First-principles data

Formula & Symmetry & Case & Functional & Remark & Result \\
\hline
ordered Hf$_{0.5}$Ti$_{1.5}$Zn & P4mm, #99 & at the lattice parameters of HfTi$_3$Cu$_2$ & vdW-DF-cx & - & density of electronic states g(E) within roughly 0.2 eV on either side of the Fermi level 0.956 states/eV per atom \\
W2SiGe & Cmmm & - & r2SCAN-L & - & density of electronic states g(E) within roughly 0.2 eV on either side of the Fermi level 0.689 states/eV per atom; mean Fermi velocity ⟨v$_F$⟩ 6.324 10⁵ m/s \\
ordered Ta$_{0.5}$Nb$_{0.5}$P & Pmm2, #25 & (010) plane strained biaxially by +1.5% & HSE12s & - & density of electronic states g(E) within roughly 0.2 eV on either side of the Fermi level 0.086 states/eV per atom; E$_{strain}$ 7.609 meV atom⁻¹; mean biaxial stress (tension positive) 5.213 GPa \\
AgAu & R$\bar{3}$m, #166 & - & HISS & - & density of electronic states g(E) within roughly 0.2 eV on either side of the Fermi level 0.225 states/eV per atom; mean Fermi velocity ⟨v$_F$⟩ 16.29 10⁵ m/s \\
Al$_5$Ag$_2$ & C2/m, #12 & - & DFT-PBEsol & - & density of electronic states g(E) within roughly 0.2 eV on either side of the Fermi level 0.323 states/eV per atom; arithmetic mean of the Voigt and Reuss shear moduli 29.24 GPa; aggregate Young's modulus Y (VRH) 79.43 GPa; Poisson's ratio (Hill) 0.358; polycrystalline P-wave velocity 5.112 km/s; shear sound speed (polycrystalline) 2.404 km/s \\
Ni$_2$TiLa & Amm2, #38 & - & DFT-PBEsol & doubtful: the average over energy may be far from the value at the Fermi level itself, and can even change the other way & density of electronic states g(E) within roughly 0.2 eV on either side of the Fermi level 1.040 states/eV per atom \\
GaNiW$_4$C$_2$ & P$\bar{6}$m2, #187 & - & hybrid DFT (HSE06) & doubtful: the average over energy may be far from the value at the Fermi level itself, and can even change the other way & density of electronic states g(E) within roughly 0.2 eV on either side of the Fermi level 0.425 states/eV per atom \\
Ca2AgY & P4mm & on the lattice of Ca2MgY & TPSS & - & density of electronic states g(E) within roughly 0.2 eV on either side of the Fermi level 1.161 states/eV per atom; mean Fermi velocity ⟨v$_F$⟩ 2.470 10⁵ m/s \\
Ni2Si & P4/nmm & - & MN15-L & doubtful: the average over energy may be far from the value at the Fermi level itself, and can even change the other way & density of electronic states g(E) within roughly 0.2 eV on either side of the Fermi level 0.200 states/eV per atom \\
Al$_2$Zn$_4$Cd & C2/m, #12 & - & DFT (LDA) & doubtful & density of electronic states g(E) within roughly 0.2 eV on either side of the Fermi level 0.329 states/eV per atom \\
AlV$_3$ & P4/mmm, #123 & - & r2SCAN-L & - & density of electronic states g(E) within roughly 0.2 eV on either side of the Fermi level 0.774 states/eV per atom; mean Fermi velocity ⟨v$_F$⟩ 2.645 10⁵ m/s \\
Be$_3$HgS$_2$Te$_2$ & P3m1, #156 & - & hybrid DFT (HSE06) & - & density of electronic states g(E) within roughly 0.2 eV on either side of the Fermi level 0.147 states/eV per atom \\